First-principles data

rhombohedral lutetium bismuth oxide LuBi3O6 (R-3), Sn replacing Bi (Sn(Bi))
functional: DD-RSH-CAM
trap level Et − Ev (+/−): 3.06 eV
trap depth Ec − Et (+/−): 1.04 eV